First-principles data

Formula, Symmetry, Case, Method, Result
triclinic K₂Fe(SO₄)₂·2H₂O, P1̄, -, r2SCAN+U, F_vib(50 K) 131 meV/atom; F_vib(100 K) 129 meV/atom; F_vib(200 K) 119 meV/atom; F_vib(298 K) 104 meV/atom; F_vib(600 K) 26 meV/atom; F_vib(1000 K) -124 meV/atom
orthorhombic La₅Ge₂C₂, Pbam, -, r2SCAN meta-GGA, dω/dP of the highest-frequency phonon 2.3 cm-1/GPa; Grüneisen parameter of the highest-frequency mode 0.11; smallest Gruneisen parameter of phonon modes at 50 cm-1 and above -1.5; bulk modulus 57 GPa
Ba2Nb2O7, C2/m, electrons, HSE06 + spin-orbit coupling, highest power factor normalised by the relaxation time at 300 K with a Seebeck coefficient of magnitude no less than 100 microvolts per K 7.7 ×10¹⁰ W/(m K² s)
monoclinic PtP₂O₇, P2₁/c, 300 K, r2SCAN meta-GGA, frequency at which the normalised accumulated lattice thermal conductivity for 100 nm crystallites reaches 50% 68 1/cm; frequency at which the normalised accumulated lattice thermal conductivity for 100 nm crystallites reaches 90% 173 1/cm